SrCaO2 in P4/mmm by HSE06 -> computed least direct gap 4.94 eV, computed band gap with spin-orbit coupling 4.91 eV
beta-Al2TiO5 in Cmcm by HSE06 -> computed least direct gap 5.01 eV, computed band gap with spin-orbit coupling 4.75 eV